First-principles data

Ag2AsSe2S in Cmc21; r2SCAN+rVV10; ΔHf -0.05 eV per atom
Nb2VRu5 in Pbam; r2SCAN; unscreened free-carrier plasma energy ħω_p 3.32 eV; minimum unscreened ħω_p over polarizations 2.80 eV; energy of the lowest plasmon mode 10.62 eV; solar absorptance of an opaque sample 39 %; VLT (10 nm film) 9 %; width of the hyperbolic region 0.00 eV
Ca3C3S in Cm; r2SCAN; modulus of rigidity 33.4 GPa; Young's modulus E 84.3 GPa; ν 0.26; mass per unit volume 2.56 g/cc; modulus of hydrostatic compression 55.5 GPa; universal anisotropy 1.5
Cu5Ga3 in Cmcm; r2SCAN; Im ε_inter at ħω = 0.5 eV 71; Im ε_inter at ħω = 0.75 eV 42; Im ε_inter at ħω = 1 eV 27; Im ε_inter at ħω = 1.25 eV 27; Im ε_inter at ħω = 1.5 eV 29; Im ε_inter at ħω = 2 eV 23
LaSnSb in Cmcm; r2SCAN+rVV10; bandgap calculated with spin–orbit coupling (SOC) 0.00 eV
Fe2Pd9Sn in P4/mmm; r2SCAN; per-atom electron population of the occupied Fe(3d) states 6.3; mean energy of the filled iron 3d states measured from the Fermi level -4.14 eV; per-atom electron population of the occupied Pd(4d) states 9.3; mean energy of the filled palladium 4d states measured from the Fermi level -2.90 eV; per-atom electron population of the occupied Sn(5s) states 1.4; mean energy of the filled tin 5s states measured from the Fermi level -7.76 eV
Np2AsH2Se in P-3m1; r2SCAN; Np spin moment magnitude (with SOC) 2.89 μ_B; As spin moment magnitude (with SOC) 0.19 μ_B; total spin mag. moment incl. SO coupling 6.74 μB per formula unit
C14H15N3O5S2 in P1; r2SCAN+rVV10; cell volume per atom 10.0 Å3/atom
Li2TlTaS4 in I-42m; r2SCAN shifted to the HSE06 gap; direct-transition absorption onset at α = 1 × 10⁴ cm⁻¹ 2.83 eV; calculated offset of the absorption onset above the band gap 0.00 eV; direct-transition absorption onset at α = 10 × 10⁴ cm⁻¹ 2.95 eV; 589 nm absorption coefficient due to k-conserving transitions 0.00 per μm; maximum theoretical PV efficiency for a 0.5-micrometer-thick absorber (direct absorption only) 6.6 %
Rb2CeUN4 in P2/m; r2SCAN; density of states effective mass for electrons 3.7 m₀; NC (300 K) 1.8e+20 per cm³; energy offset of the second conduction band from the first 0.19 eV; effective mass of a hole (m*h) 1.2 m₀; m*_DOS,h 1.8 m₀; effective density of states in the valence band at 300 K 6.2e+19 per cm³
MnCu6Al in P-6m2; r2SCAN; cell volume per atom 12.2 Å3/atom
KTlCdBr6 in P312; HSE06; calculated bandgap energy 2.61 eV
Ta3Ni2Pt3 in Immm; r2SCAN (remark: metallic, and in good metals electrons carry most of the heat); K/G 2.78; P-wave velocity VP 4.66 km s⁻¹; transverse wave speed cT 2.30 km s⁻¹; mean acoustic wave velocity 2.58 km s⁻¹; Debye temperature θD 313 K; κph,min 0.86 W m⁻¹ K⁻¹
In3UBr7 in P1; r2SCAN+U; calculated lowest direct bandgap 1.04 eV; bandgap calculated with spin–orbit coupling (SOC) 0.96 eV
TiMn3Ga2C2 in P3m1; r2SCAN; reflectivity at 450 nm 50 %; reflectivity at 550 nm 54 %; reflectivity at 633 nm 53 %; reflectivity at 650 nm 53 %
Tl3YU2Te6 in C2/m; r2SCAN+rVV10; electron effective mass m* 0.64 m₀
NaCaBiO3 in C2/c; r2SCAN shifted to the HSE06 gap; refractive index at 589 nm in a direction 29° from the a axis 2.28; RI at 589 nm (along b) 2.45; index of refraction at 589 nm for light polarized 50° from the c-axis 2.47
Tl3Zn2NiF9 in P-3m1; r2SCAN+U; paramagnetic Curie–Weiss temperature -9.6 K
ZnNiGaO4 in C2/c; r2SCAN+U; average spin moment ms per Ni site including the moments it induces 1 μ_B
CsHfCl5 in Immm; r2SCAN+rVV10; NN Hf–Cl separation 2.40 angstrom; NN Cs–Cl separation 3.64 angstrom
Ag7Zn5Sn in Imm2; r2SCAN; average partial charge on silver by Bader partitioning -0.16 e; average partial charge on zinc by Bader partitioning 0.18 e; average partial charge on tin by Bader partitioning 0.21 e
SrAgIn11 in C2/m; r2SCAN; NN Ag–In separation 3.00 angstrom; smallest indium–indium separation d_min 3.01 angstrom; NN Sr–In separation 3.67 angstrom
Ti3VTe8 in R-3m; r2SCAN+rVV10; average partial charge on titanium by Bader partitioning 1.48 e; average partial charge on vanadium by Bader partitioning 1.15 e; average partial charge on tellurium by Bader partitioning -0.70 e
Tl3FeF6 in P2_1/c; r2SCAN+U; net magnetization 0.00 μ_B/atom